1. As1 Bi2 Ca2 Sc2 in No. 139: r2SCAN+rVV10 states at the Fermi level per eV per atom of its element (Ca 3d) 0.37, states at the Fermi level per eV per atom of its element (Sc 3d) 1.60, states at the Fermi level per eV per atom of its element (Bi 6s) 0.015, states at the Fermi level per eV per atom of its element (Bi 6p) 0.060, states at the Fermi level per eV per atom of its element (As 4s) 0.006, states at the Fermi level per eV per atom of its element (As 4p) 0.076